Simulation summary

r²SCAN on HSE06 geometries gives Hf-site Sc complexed with Hf-site La (ScHf–LaHf) in ordered Hf<sub>0.5</sub>Zr<sub>0.5</sub>O<sub>2</sub> (Pc) (polar orthorhombic phase, Hf and Zr in alternate (001) planes, charge -1, spin 1/2, about C1 symmetry, nucleus: Zr with 7 O at 2.02 to 2.29 Å, 2.09 Å from the atom with the most spin) (remark: this charge is never the stable one; the isotropic part lacks core polarization; in a test radical the isotropic part was over 25% off the all-electron value) a ⁹¹Zr anisotropic hyperfine coupling constant b (A∥ = a + 2b) of 0.62 MHz.